Calculated properties

- La2TeBr2 (P-3m1): r2SCAN+rVV10 E_f -1.95 eV atom⁻¹
- PdSe2Br6 (P-1): HSE06 calculated smallest direct gap 2.35 eV